Computed values

We ran HSE06 on the Si-O pair (Si_In–O_i) in bixbyite In2O3 [No. 206] (charge +2, spin 1/2, on the In site with 6 O at a mean 2.19 Å, about C1 symmetry, nucleus: In with 6 O at 2.11 to 2.21 Å, 4.47 Å from the atom with the most spin) (remark: the isotropic part lacks core polarization) and found that its ¹¹⁵In hyperfine A-tensor eigenvalue with the smallest absolute value is -16.5 MHz, its indium-115 hyperfine tensor eigenvalue with the second-largest absolute value is -21.0 MHz and its largest-magnitude principal value of the ¹¹⁵In hyperfine tensor is -21.3 MHz.